Calculated properties

BCC W(110)/BCC W(110) contact with a cubic (B1) TiN(001) interlayer 2 atomic layers thick, layers named in order from the bottom, domain matching 15:12:15 in surface cells, strain within 2.2%, close-packed rows offset in azimuth by 8° then 8° relative to the preceding layer
functional: r2SCAN meta-GGA
remark: an idealized interface
electrons lost per unit area by the lower W (Bader analysis, negative if gained): 0.8 e/nm²
electrons lost per unit area by the TiN (Bader analysis, negative if gained): -1.7 e/nm²
net Bader charge of the upper W normalised to interface area: 0.8 e/nm²

bcc W(110)/B20 CoSi(001) interface, layers listed bottom to top, 8:3 commensurate supercell, up to 1.9% strain, close-packed directions misaligned by 10° between successive crystals
functional: r2SCAN meta-GGA
remark: an idealized interface
electrons lost per unit area by the lower W (Bader analysis, negative if gained): 2.3 e/nm²
net areal Bader charge of the upper CoSi layer: -2.3 e/nm²

bcc W(110) / Si-terminated fluorite CoSi2(111) junction, layers listed bottom to top, 12:7 commensurate supercell, up to 1.4% strain, close-packed directions misaligned by 24° between successive crystals
functional: r2SCAN meta-GGA
remark: an idealized interface
electrons lost per unit area by the lower W (Bader analysis, negative if gained): 2.0 e/nm²
net areal Bader charge of the upper CoSi2 layer: -2.0 e/nm²

bcc W(110)/Ta-terminated rocksalt TaN(111)/bcc W(110) heterostructure with a TaN thickness of 3 atomic planes, layers named in order from the bottom, domain matching 6:5:6 in surface cells, strain within 1.3%, close-packed rows offset in azimuth by 19° then 19° relative to the preceding layer
functional: r2SCAN meta-GGA
remark: an idealized interface
electrons lost per unit area by the lower W (Bader analysis, negative if gained): -2.6 e/nm²
electrons lost per unit area by the TaN (Bader analysis, negative if gained): 5.1 e/nm²
net Bader charge of the upper W normalised to interface area: -2.6 e/nm²

the bcc W(110) / 1 atomic plane of bcc Ta(110) / bcc W(110) junction, listed from the bottom up, strained by up to 2.7%, close-packed rows parallel
functional: r2SCAN meta-GGA
remark: an idealized interface
electrons lost per unit area by the lower W (Bader analysis, negative if gained): -3.3 e/nm²
tantalum net Bader charge per unit area: 6.6 e/nm²
net Bader charge of the upper W normalised to interface area: -3.3 e/nm²

bcc W(110) / Ir2Si-terminated MnP-type IrSi(101) junction, bottom-up layer order, 15:4 surface-cell ratio, up to 2.4% applied strain, close-packed rows parallel
functional: r2SCAN meta-GGA
remark: an idealized interface; a lower structure may exist
electrons lost per unit area by the lower W (Bader analysis, negative if gained): 4.0 e/nm²
net areal Bader charge of the upper IrSi layer: -4.0 e/nm²

BCC W(110) to CsCl-type RuSi(110) contact, layers listed bottom to top, 11:6 commensurate supercell, up to 2.1% strain, close-packed directions misaligned by 9° between successive crystals
functional: r2SCAN meta-GGA
remark: an idealized interface
electrons lost per unit area by the lower W (Bader analysis, negative if gained): 2.2 e/nm²
net areal Bader charge of the upper RuSi layer: -2.2 e/nm²

BCC W(110) to CsCl-type RuAl(110) contact, layers listed bottom to top, 11:6 commensurate supercell, up to 0.9% strain, close-packed directions misaligned by 9° between successive crystals
functional: r2SCAN meta-GGA
remark: an idealized interface
electrons lost per unit area by the lower W (Bader analysis, negative if gained): 0.0 e/nm²
net areal Bader charge of the upper RuAl layer: 0.0 e/nm²

bcc W(110) / 4 atomic planes of Mo2N (fcc metal with ordered N in half of its octahedral holes)(001) / bcc W(110) junction, layers named in order from the bottom, domain matching 8:3:8 in surface cells, strain within 2.7%, close-packed rows offset in azimuth by 8° then 8° relative to the preceding layer
functional: r2SCAN meta-GGA
remark: an idealized interface; a layer is distorted or partly rebuilt
electrons lost per unit area by the lower W (Bader analysis, negative if gained): 1.4 e/nm²
electrons lost per unit area by the Mo2N (Bader analysis, negative if gained): -2.7 e/nm²
net Bader charge of the upper W normalised to interface area: 1.4 e/nm²